{"formula": "C14H11ClF3N", "sg": "#2", "xc": "r2SCAN+rVV10", "B/G": 2.43, "longitudinal speed of sound [km/s]": 3.63, "S-wave velocity VS [km/s]": 1.87, "mean sound speed [km/s]": 2.10, "Debye temperature TD [K]": 289, "κL,min [W/(m·K)]": 0.88}
{"formula": "Cr2HgO8Zn", "sg": "#164", "xc": "r²SCAN", "electron effective mass in the ab plane [m0]": 3.1, "c-axis electron effective mass [m0]": 9.4}
{"formula": "Y3As2S", "sg": "Immm", "xc": "r²SCAN", "width of the energy range where the principal components of Re ε differ in sign [eV]": 0.00, "average interband contribution to Im(ε) in the 800–2500 nm range": 0.82}
{"formula": "Hf5MoN6", "sg": "#12", "xc": "r²SCAN", "DOS(EF) [per eV per atom]": 0.37}
{"formula": "Au2Ca", "sg": "#74", "xc": "r²SCAN", "real part of the dielectric constant at a wavelength of 633 nm": -2.1, "optical dielectric constant (imaginary part, 633 nm)": 13}
{"formula": "As2CaZr", "sg": "#160", "xc": "r²SCAN", "shortest Zr–As distance [Å]": 2.74, "shortest Ca–As distance [Å]": 2.95}
{"formula": "C3H7NO2S", "sg": "#14", "xc": "r2SCAN+rVV10", "average Bader charge of C [e]": 0.67, "average Bader charge of H [e]": 0.25, "average Bader charge of O [e]": -1.28, "average Bader charge of N [e]": -1.19, "average Bader charge of S [e]": -0.02}
{"formula": "Cl6Tl2W", "sg": "#139", "xc": "r2SCAN+U+rVV10", "average Bader charge of Tl [e]": 0.80, "average Bader charge of W [e]": 2.13, "average Bader charge of Cl [e]": -0.62}
{"formula": "Ca2O8Tc3", "sg": "#12", "xc": "r2SCAN shifted to the HSE06 gap", "RI (589 nm, ⊥ bc plane)": 2.15, "refractive index nc at 589 nm": 2.39, "b-axis refractive index at 589 nm": 2.62}
{"formula": "C6Hf5Ti", "sg": "#12", "xc": "r²SCAN", "C44 [GPa]": 196, "C55 [GPa]": 195, "C66 [GPa]": 189, "C15 [GPa]": -7.5, "C25 [GPa]": 6.5, "C35 [GPa]": 0.2}
{"formula": "Bi2Hf3Ti4", "sg": "#12", "xc": "r²SCAN", "net spin moment [μB per atom]": 0.00}
{"formula": "BaS3Sc2", "sg": "#164", "xc": "HSE06", "calculated electronic band gap [eV]": 0.00}
{"formula": "Ir5Rh4", "sg": "#139", "xc": "r²SCAN", "color coordinate L*": 91, "a* coordinate in CIELAB color space": -1, "CIELAB b* (+ yellow, − blue)": 1, "colour coordinate C* (CIELAB)": 1}
{"formula": "MnZn7", "sg": "#225", "xc": "r²SCAN", "remark": "metallic, and in good metals electrons carry most of the heat", "B/G": 2.20, "longitudinal speed of sound [km/s]": 4.39, "S-wave velocity VS [km/s]": 2.33, "mean sound speed [km/s]": 2.61, "Debye temperature TD [K]": 323, "κL,min [W/(m·K)]": 0.87}
{"formula": "AgAlCl6Fr2", "sg": "#225", "xc": "r²SCAN", "Eg (r2SCAN, no SOC) [eV]": 2.87}
{"formula": "La3Rh2Zn", "sg": "#123", "xc": "r²SCAN", "n(La 5d) per atom summed over filled states": 2.3, "mean energy of the filled lanthanum 5d states measured from the Fermi level [eV]": -2.16, "n(La 4f) per atom summed over filled states": 0.2, "mean energy of the filled lanthanum 4f states measured from the Fermi level [eV]": -1.66, "n(Rh 4d) per atom summed over filled states": 8.4, "mean energy of the filled rhodium 4d states measured from the Fermi level [eV]": -2.21}